First-principles data

formula & symmetry & case & theory & remark & result \\
\hline
zinc-blende GaP & F-43m & interstitial Mn & HSE06 & a lower state may be missing; this method missed its lab check on levels & E_ZPL (hole capture, initial charge +1) 1.26 eV; relaxation energy for hole capture in charge state +1 0.20 eV; mean energy of the phonons coupled to hole capture by a centre of charge +1 31 meV; Huang–Rhys factor S (lower bound, hole capture, q = +1) 6.6; classical NMP hole-capture barrier (initial charge state +1) 1.37 eV; luminescence peak if a centre of charge +1 captures a hole radiatively 1.06 eV \\
bare (10-10) surface of AlN & - & ordered monolayer of the phosphonic acid C11H23O3P (R-PO(OH)2 → RPO3H* + H*, R = undec-10-enyl, H* on a surface anion) & optB88-vdW on rev-vdW-DF2 geometries & this kind of calculation missed its lab check; at one density or more, protons moved, so the layer isn't quite the equation's product; at one density or more, the molecules pull a cation off the surface, and may etch it & most stable coverage by energy per molecule (among 2.59, 3.24 and 4.32) 3.24 molecules/nm² \\
monoclinic ZrO2 & P21/c & Ca on Zr's site next to Cl on O's site, charge 0, spin 1/2, on the O site with 3 Zr at a mean 2.09 Å, about C1 symmetry, nucleus: Zr with 7 O at 2.05 to 2.25 Å, 4.5 Å from the atom with the most spin & HSE06 & this charge is never the stable one; the isotropic part lacks core polarization & b(⁹¹Zr) (axial hf coupling, A∥ = a + 2b) -1.62 MHz \\
aqueous [Cu(H3SiO4)2]⁻ & - & linear, singlet, ligand bound by 2 O, protonated at O ×6; ligand, in any protonation state: silicate & B3LYP-D4/C-PCM with no outer waters & - & harmonic wavenumber of the highest-frequency mode 3822 cm⁻¹ \\
reaction Ir(CH2CHCH2)(CH2CCH2)* → Ir(CH2CHCH2)* + CH2CCH2* on Si-terminated IrSi(011) (axes b < a < c) precovered with 15.3 Si per nm² & - & 1.57 nm² cell & rev-vdW-DF2 & this method puts whole depositions too far uphill; the surface itself rearranges; an adsorbed state may be short-lived; the layer is metastable & reaction energy E_rxn, non-interacting separate adsorbates -1.64 eV \\
BN & F-43m & Mn at the B position, net spin 1 μB at charge +1 and 2 μB at charge 0, in a metastable form at charge 0 & r²SCAN + one-dimensional multiphonon theory with HSE06 coupling & a lower electronic state was found; other routes probably dominate; such values missed their lab check badly, and real capture can be far faster & hole capture cross section by direct multiphonon emission at 300 K for the defect in charge state 0 5.5e-20 cm² \\
HfZrO₄ & Pc & N–Sr defect pair (N_O–Sr_Hf), polar orthorhombic phase, Hf and Zr in alternate (001) planes, charge +2, spin 1/2, on the O site with 2 Hf and 1 Zr at a mean 2.11 Å, about C1 symmetry, nucleus: O with 2 Zr at 2.03 to 2.17 Å and 1 Hf at 2.14 Å, 2.59 Å from the atom with the most spin & PBEsol on HSE06 geometries & - & isotropic ¹⁷O hyperfine constant A_iso -1.25 MHz; axial component of the ¹⁷O hyperfine tensor, (A∥ − A_iso)/2 -1.99 MHz; ¹⁷O quadrupole coupling constant 1.32 MHz; Voronoi spin population of the atom 0.012 electrons \\
Cl-terminated Si₀.₅Ge₀.₅(100)-(2×1) with one Cl per dimer atom & - & etch step (*Si)SiCl3 → *SiCl + SiCl2(g) (SiCl2 leaving; once the site has reacted with 2 HCl), at the Si that starts bonded to Cl at 2.04, Cl at 2.04, Cl at 2.04 and Si at 2.38 Å, whose 2.04 Å bond breaks, whose 2.38 Å bond breaks, 1.22 nm² cell & HSE06-D3(BJ)//r²SCAN+rVV10 with a ωB97M-V cluster correction & r2SCAN+rVV10 missed its lab check on barriers; includes the strain of a crowded layer; one random arrangement of the alloy & energy barrier 1.72 eV \\
bare cubic TaN(100), distorted & - & Cl atom (bonded to Ta of the surface; one of 2 alike) of reacted SOCl2 (split into OS (on Ta) and 2 × Cl (on Ta)), coverage 0.65 per nm² & PBEsol ΔSCF on r²SCAN+rVV10 geometries & not checked against measurements; the thin slab distorts; the surface is metastable, as it has a lower form; the slab is probably too thin, so it may be 0.4 eV off; other products may be lower & Cl 2p3/2 binding energy shift relative to Cl bonded to S in gas-phase SOCl₂ (work function of the adsorbate-free surface added) -4.66 eV \\
monoclinic (P21/c) ZrO₂ with Y on 6.25% of cation sites and H on 3.12% of anion sites & - & stress-free, one quasi-random Zr30Y2O62H2 cell & r2SCAN & - & average clamped static dielectric constant 19.5; smallest principal component of the clamped static dielectric tensor 16.3; intermediate principal static dielectric constant at constant strain 20.4; largest principal static dielectric constant at fixed strain 21.7 \\
fluorinated (110) face of rutile-phase SnO₂ carrying 9.3 fluorine atoms per square nanometer & - & reaction Sn* + F* + SiBr4(g) → SnBr* + SiFBr3(g) at a top Sn atom (originally bonded to 5 O and 1 F), 1.29 nm² cell & RPBE//r²SCAN+rVV10 & not checked against measurements; sensitive to the slab's thickness & reaction energy of ligand uptake -0.65 eV \\
an As dangling bond (backed by two Ga and one In) with O in place of the As near the interface of Al2O3 on In0.5Ga0.5As(110) & - & 1.0 Å into the In0.5Ga0.5As from interface 2, the lower (110) face of In0.5Ga0.5As against Al2O3 & HISS & one site in one model; one charge is only metastable; the defect moves or rebonds away from this site; a nearby site is lower; a lower state of another sort isn't counted; includes a wider rearrangement of the stack; the same calculation in HSE06 missed its lab check & E_t − E_v (0/-1), In₀.₅Ga₀.₅As 1.02 eV \\